r²SCAN predicts that a Zn atom (bonded to 5 O; 3.89 Å from the defect) at an O vacancy holding one H (charge -1; as H on metal; the missing O was bonded to 1 In, 1 Ga and 1 Zn; nearest metals Zn at 2.0 Å, In at 2.1 Å, Ga at 2.2 Å, Ga at 2.6 Å and Ga at 2.9 Å) in amorphous InGaZnO4 (remark: not checked against measurements; a learned potential made the glass; it may ionize in a larger cell; metals trap two of the electrons, and in HSE06 such forms are almost never as stable as charge +1; without the cell's charged background, about 0.2 eV higher per unit of positive charge; with the core hole its sign may differ) has an initial-state Zn 1s binding-energy shift (relative to its element's mean in the defect-free film) of -0.39 eV and an initial-state Zn 1s binding-energy shift (relative to the same atom without the defect) of -0.11 eV.
r²SCAN+rVV10 gives HCl adsorbate on a dried a-SiO$_2$ slab with strained, exposed Si and 1.4 free OH groups/nm² (intact molecule, surface coverage 0.69 nm^-2) (remark: one small patch, and a learned potential made the glass; the surface is metastable, as it has a lower form) a shortest hydrogen bond (Cl-H···O, from the adsorbate's H to the acceptor) of 1.62 Å and a largest change in Cl-H bond length on adsorption of 0.054 Å.
rev-vdW-DF2 gives CH$_3$C(C)CH_ads on ruthenium (10$\bar{1}$5) a shortest bond from adsorbate C to surface Ru of 1.99 Å, a longest C-C bond length within the adsorbate of 1.51 Å and a C-H bond length within the adsorbate of 1.10 Å.
GGA-PBEsol predicts that the band of the O-H stretch of hydrogen-bonded OH bonded to two Hf (3 modes per cell) on hydroxylated ($\bar{1}$11)-oriented monoclinic HfO$_2$ surface with 2.3 × 10¹⁴ terminal and 2.3 × 10¹⁴ bridging OH per cm² (slab model with a cell area of 1.3 nm²) (remark: not checked against measurements) has an infrared intensity (per cell, field normal to the surface) of 140 km/mol.